Computed values

HSE06 run on 4H-silicon carbide in P6_3mc, hydrogen–oxygen defect pair (H_{i}–O_{C}), 4H polytype, charge 0, spin 1/2, on the quasi-cubic site of C, about C1 symmetry, nucleus: Si with 4 C at 1.88 to 1.89 Å, 3.05 Å from the atom with the most spin (remark: this charge is never the stable one) finished: net spin on the atom (in its Voronoi cell) = 0.011 electrons, net s spin on the atom (in its PAW sphere) = 0.003 electrons, net p spin on the atom (in its PAW sphere) = 0.002 electrons, net d spin on the atom (in its PAW sphere) = 0.001 electrons
r2SCAN run on underdense amorphous InGaZnO4 of density 5.53 g/cm³, O atom (bonded to 3 In and 1 Ga; 3.37 Å from the defect) at an O vacancy (charge 0; the missing O was bonded to 3 In and 1 Ga; nearest metals In at 1.5 Å, Ga at 1.8 Å, In at 2.6 Å, In at 2.7 Å and Ga at 3.2 Å) (remark: not checked against measurements; a learned potential made the glass; includes a lasting rearrangement of the glass; with the core hole its sign may differ) finished: initial-state O 1s binding-energy shift (relative to its element's mean in the defect-free film) = 0.07 eV, initial-state O 1s binding-energy shift (relative to the same atom without the defect) = 0.11 eV
HSE06 on r2SCAN+rVV10 geometries run on scandium-doped GaN, rocksalt phase, doping level 41.7% of cation sites, fully relaxed, single Ga28Sc20N48 SQS (remark: the same calculation in r2SCAN+rVV10 missed its lab check) finished: energy relative to the wurtzite phase = 296.6 meV per formula unit
ωB97M-V//ωB97X-D3(BJ) run on gas-phase ion-pair formation e⁻ + Hf(NEtMe)4 → Hf(NEtMe)3⁺ (rearranged) + NEtMe⁻ + e⁻ (remark: not checked against measurements) finished: thermochemical threshold energy at 0 K = 8.41 eV
ωB97M-V/SMD//B3LYP-D4 with 12 explicit outer waters and a learned potential's vibrations run on the aqueous conversion of [Fe(C3H7NO2)(OH)(H2O)4]²⁺ (octahedral, sextet, ligand bound by 1 carboxyl O, protonated at amine N) to [Fe(C3H7NO2)(OH)(H2O)3]²⁺ (octahedral, sextet, ligand bound by 2 carboxyl O, protonated at amine N), balanced by liquid water; ligand, in any protonation state: β-alaninate (remark: not checked against measurements; unsure by about 10 kJ/mol) finished: standard Gibbs energy change at 25 °C = 17.0 kJ/mol
scalar-relativistic LDA run on isolated neutral Ca–Zr atom pair, lowest state identified, spin-unrestricted SCF (remark: unlike r2SCAN's) finished: net number of unpaired spins (0.6 Å apart) = 0.00, net number of unpaired spins (0.8 Å apart) = 0.00, net number of unpaired spins (1 Å apart) = 2, net number of unpaired spins (1.8 Å apart) = 0.00, net number of unpaired spins (2 Å apart) = 0.00
r2SCAN run on scandium trialuminide in Pm-3m, interstitial oxygen atom (O_{i}), lowest-energy site, O coordinated by 3 Al and 1 Sc finished: vibrational energy ħω of O in the fixed host (lowest of three modes) = 50 meV, vibrational energy ħω of O in the fixed host (middle of three modes) = 65 meV, vibrational energy ħω of O in the fixed host (highest of three modes) = 65 meV
transition-state theory on ωB97M-V//PBE0-D3(BJ) run on gas-phase reaction Zn(NEt2)2 → ZnH(NEt2) + EtN=CHMe (remark: not checked against measurements) finished: log10 of the high-pressure rate constant in s⁻¹ (200 °C) = -6.5, log10 of the high-pressure rate constant in s⁻¹ (300 °C) = -2.9, log10 of the high-pressure rate constant in s⁻¹ (400 °C) = -0.4
B2GP-PLYP-D3(BJ)//ωB97X-D3(BJ) run on the gas-phase dissociation SnMeF2 → SnF2 + CH3 (remark: not checked against measurements) finished: bond dissociation energy at 0 K = 0.67 eV
r2SCAN run on Si dangling bond backed by two O and one Si near the SiO2/Si(110) interface, 1.4 Å into the amorphous SiO2 from interface 1, total charge 0, reaction: Si-H + H2O → Si-OH + H2 (remark: one path at one site in one model; the products have a lower arrangement; only H's modes are counted; not checked against measurements) finished: zero-point correction to the forward barrier (with hydrogen) = -0.165 eV, zero-point correction to the forward barrier (with deuterium) = -0.117 eV, zero-point correction to the reverse barrier (with hydrogen) = -0.013 eV, zero-point correction to the reverse barrier (with deuterium) = -0.009 eV, zero-point correction to the reaction energy (with hydrogen) = -0.152 eV, zero-point correction to the reaction energy (with deuterium) = -0.108 eV
a collision-limit estimate on ωB97M-V//PBE0-D3(BJ) run on the gas-phase reaction B(CF3)Cl2 → B(CF3)Cl + Cl (remark: not checked against measurements) finished: log10 of an upper bound on the high-pressure rate constant in s⁻¹ (200 °C) = -39.9, log10 of an upper bound on the high-pressure rate constant in s⁻¹ (300 °C) = -29.9, log10 of an upper bound on the high-pressure rate constant in s⁻¹ (400 °C) = -22.9
r2SCAN run on monoclinic hafnium oxide in P2_1/c, hafnium self-interstitial (Hf_{i}), net spin moment: 0 μB for charge 0, 1 μB for charge -1 (remark: one vibration describes it poorly; from an extrapolated curve; such values missed their lab check) finished: Huang Rhys factor (charge -1, from the geometry of charge 0) = 52
RPBE on rescaled rev-vdW-DF2 geometries run on Si_Co in CoAl(110) (Al/Co-terminated, site depth 4.1 Å) (remark: the same calculation in rev-vdW-DF2 missed its lab check on pure metals) finished: substitution energy (Si taken from solid Si, Co returned to ferromagnetic solid Co) = 2.07 eV
B2GP-PLYP-D3(BJ)//ωB97X-D3(BJ) run on ionizing electron–MoO2Cl2(OH2) collision producing MoO2Cl2 + H2O⁺ + 2e in the gas phase (remark: not checked against measurements) finished: thermochemical threshold energy at 0 K = 12.83 eV
ωB97M-V//ωB97X-D3(BJ) run on gas-phase dissociative ionization e⁻ + CoCp(CNMe) → Co(CNMe) + Cp⁺ + 2 e⁻, CNMe: methyl isocyanide (remark: not checked against measurements; spin-contaminated) finished: thermochemical threshold energy at 0 K = 12.13 eV
r2SCAN run on amorphous In-Ga-Zn-O (In:Ga:Zn = 2:1:1), Zn atom (neighbours O at 1.94, 1.94, 2.00 and 2.00 Å; nearest metal Ga at 3.02 Å), pristine structure from quench run 1 (remark: not checked against measurements; a learned potential made the glass) finished: initial-state Zn 1s binding-energy shift (relative to its element's mean in the defect-free film) = -0.49 eV
HSE06 run on one N atom replacing one O atom in amorphous In-Zn oxide (In:Zn atomic ratio 1:2), substituting for O that had Zn neighbors at 1.92, 1.99 and 2.08 Å and one In at 2.10 Å, Fermi energy at the conduction band edge, with respect to ½N2 and ½O2 (remark: a learned potential made the glass; not checked against measurements, and a related check on crystals missed; a single hole may be bound too weakly; one site in one model) finished: formation energy (charge 0) = 4.82 eV
CCSD(T)//ωB97X-D3(BJ) run on the gas-phase ion-pair formation e⁻ + MnO3Cl → MnO3⁺ (rearranged) + Cl⁻ + e⁻ (remark: not checked against measurements; some of this molecule's thresholds have a large triples correction) finished: thermochemical threshold energy at 0 K = 11.01 eV
HISS run on oxygen-vacancy–hydrogen complex near the amorphous SiO2/amorphous InGaZnO4 interface (model no. 2), 0.5 Å into the a-InGaZnO4 from interface 1 (remark: one site in one model; includes a wider rearrangement of the stack; not checked against measurements) finished: binding energy (positive if bound) relative to a free H atom (charge +1 before and after) = 3.38 eV, binding energy (positive if bound) relative to a free H atom (Fermi level at the CBM of amorphous InGaZnO4) = 2.93 eV
transition-state theory on optB88-vdW//r2SCAN+rVV10 run on amorphous SiO2 with 4.1 OH per nm², MoO2Cl2 adsorbed on a full inhibitor layer of bis(dimethylamino)dimethylsilane (bound by SiMe2(NMe2)2 + H* → SiC4H12N* + C2H7N; 2.1 per nm²), less one molecule per cell,, 1.45 nm² cell, gas at 10 Pa (remark: not checked against measurements; a better pose may have been missed; one patch of a glass that a learned potential made; the reference layer relaxed to a lower form; the slab has a lower form; with estimated vibrations) finished: log10 of the equilibrium fractional coverage by the intact molecule, ignoring reactions (400 °C) = -8.5
transition-state theory on r2SCAN+rVV10 run on clean ruthenium (0001) surface, bis(ethylcyclopentadienyl)ruthenium adsorbed on a full inhibitor layer of butanethiol (bound by BuSH → C4H9S* + ½ H2; 5.7 per nm²), less one molecule per cell,, 1.57 nm² of surface per supercell (remark: not checked against measurements; with estimated vibrations) finished: Arrhenius activation energy of molecular desorption (250 °C) = 0.57 eV, log10 of the prefactor of molecular desorption in s⁻¹ (250 °C) = 18.2, log10 of the rate constant of molecular desorption in s⁻¹ (150 °C) = 11.5, log10 of the rate constant of molecular desorption in s⁻¹ (250 °C) = 12.8
RPBE//rev-vdW-DF2 run on SiCl3OC(CH3)(CHC(CH3)(O))(a) fragmentation to acac(a) + SiCl3(a) on (011)-oriented, Si-terminated RhSi (MnP type, axes chosen so that b < a < c), acac: acetylacetonate (remark: not checked against measurements; a lower, chelated state may have been missed) finished: reaction energy (each species adsorbed separately) = 0.09 eV
binary-encounter-Bethe (BEB) theory on Hartree-Fock orbitals with an ωB97M-V threshold run on gaseous C3H6, name: propene (remark: not checked against measurements) finished: total electron-impact ionization cross section at 70 eV = 7.69 Å², total electron-impact ionization cross section at 100 eV = 7.48 Å², total electron-impact ionization cross section at 200 eV = 5.91 Å², total electron-impact ionization cross section at 500 eV = 3.45 Å², total electron-impact ionization cross section at 1000 eV = 2.08 Å²
ωB97M-V//ωB97X-D3(BJ) run on the gas-phase dissociation Hacnac⁺ → CH3NHC(CH2)CHC(O)CH3 + H⁺, parent molecule: 4-methylamino-3-penten-2-one (remark: not checked against measurements) finished: dissociation energy at 0 K = 9.73 eV